With hybrid DFT (HSE06), we obtain for Y_{Hf}–N_{O} in monoclinic hafnium(IV) oxide (#14) (charge +3, spin 1/2, on the O site with 3 Hf at a mean 2.08 Å, about C1 symmetry, nucleus: O with 1 N at 1.36 Å and 3 Hf at 2.26 to 2.36 Å, 1.36 Å from the atom with the most spin) an integrated p spin density inside the atomic PAW sphere of 0.083 electrons.